DFT results

According to r²SCAN+rVV10, YAuTe2 (P-42_1m) has a distance to the next valence band of 0.00 eV.
At the r²SCAN+rVV10 level, C13H12BrF3O2 (P2_1) shows a distance to the next valence band of 0.00 eV.
At the r²SCAN+rVV10 level, BaZrSe3 (Pnma) shows a distance to the next valence band of 0.00 eV.
At the r²SCAN+rVV10 level, Ag2ZnBr2Cl2 (Pmn2_1) shows a distance to the next valence band of 0.00 eV.